DFT results

r²SCAN+rVV10 run on CoSn₂ in I4/mcm finished: formation energy = 0.05 eV/atom